{"compound": "wurtzite aluminium nitride", "space_group": "P63mc", "system": "complex of a germanium substitutional on aluminum and a nitrogen monovacancy (Ge_Al–V_N), total magnetization (μB): 1 for q = -1, 0 for q = -2, metastable minimum for q = -1", "method": "hybrid DFT (HSE06)", "remark": "one charge is never the lowest (negative U); such values missed their lab check", "emission width at 0 K (hole capture at charge -2) [eV]": 0.47}
{"compound": "beta-Ga2O3", "space_group": "C2/m", "system": "Sb on Ga's site, on the Ga site with 6 O neighbours at a mean 2.00 Å, net spin 0 μB at charge +2 and 1 μB at charge +1", "method": "DFT (r2SCAN)", "remark": "one charge is never the lowest (negative U); the host also self-traps holes; such values missed their lab check", "emission width at 0 K (hole capture at charge +1) [eV]": 0.64}
{"compound": "monoclinic hafnium dioxide", "system": "complex of a nitrogen substitutional on oxygen and a nitrogen substitutional on oxygen (N_O–N_O), 3-fold Hf-coordinated O site (mean distance 2.08 Å) and 3-fold Hf-coordinated O site (mean distance 2.08 Å), total magnetic moment 2 μB for q = +2 and 1 μB for q = +1", "method": "DD-r2SCAN", "remark": "the spin is unsure; such values missed their lab check", "emission width at 0 K (electron capture at charge +2) [eV]": 0.56}
{"compound": "ordered Hf0.5Zr0.5O2", "space_group": "Pc", "system": "complex of a tungsten substitutional on hafnium and an interstitial hydrogen atom (W_Hf–H_i), total magnetization (μB): 1 for q = +2, 2 for q = +1, metastable minimum for q = +2", "method": "hybrid DFT (HSE06)", "remark": "the pair isn't bound at some charges; the host also self-traps holes; such values missed their lab check", "emission width at 0 K (hole capture at charge +1) [eV]": 0.55}
{"compound": "carbon", "space_group": "Fd-3m", "system": "complex of a substitutional magnesium dopant and a monovacancy (Mg_C–V_C), total magnetization (μB): 0 for q = 0, 1 for q = -1, metastable minimum for q = -1", "method": "hybrid DFT (HSE06)", "remark": "may be a broken-symmetry spin state; such values missed their lab check", "emission width at 0 K (hole capture at charge -1) [eV]": 0.25}